Fe5CoNi6 in Cmmm | DFT-PBEsol | calculated density 8.911 g/cc | ⟨dNN⟩ 2.453 Å | a-axis length 3.480 Å | b lattice parameter 10.46 Å | cell parameter along the c axis 7.069 Å | mean Co-site bond distance (CN = 12) 2.462 Å
orthorhombic Ti5Ru6W in Cmmm, orthorhombic | DFT-HSE06 | calculated band gap Eg 0.00 eV
orthorhombic InMnSi in Pnma, orthorhombic | DFT-PBEsol | V/N 14.7 Å³/atom
rhombohedral Al3Ga4NAs6 in R3m, rhombohedral | DFT-HSE06 | enthalpy of formation -0.43 eV atom⁻¹